Computed values

HSE06 run on monoclinic Cu3Si (copper silicide) in C2/m, zinc replacing silicon, on 1 of 8 sublattice sites finished: substitution energy E_sub = -0.42 eV
vdW-DF2 run on orthorhombic Mg2C3 (magnesium carbide) in Pnnm, zinc replacing carbon (2-fold site), on 1 of 24 sublattice sites (remark: doubtful: it includes the strain energy of another functional's geometry) finished: substitution energy E_sub = 4.31 eV
r²SCAN+SOC run on cubic AgAl7 intermetallic in Fm-3m, cadmium replacing silver, on 1 of 4 sublattice sites finished: substitution energy E_sub = 0.45 eV
r²SCAN run on Mg3Cd3Zn2S8 in P-4, Li substituting for Mg (site 1 of 2), 1 in 6 finished: substitution energy E_sub = 2.19 eV